Within PBEsol+SOC, CrPt6Cu (space group Fm-3m) is found to have a density of states within about 0.4 eV of the Fermi level of 1.108 states/eV per atom, a largest spin moment on one atom of 2.480 μB and a largest orbital moment on one atom, in size of 0.092 μB.

Within PBEsol, a neutral vacancy on the Au sublattice (next to 4 In and 4 Sn) in Au3In4Sn2 (space group I-4m2) (calculated in a cell of 45 atoms) is found to have a density of states within about 0.4 eV of the Fermi level of 0.381 states/eV per atom.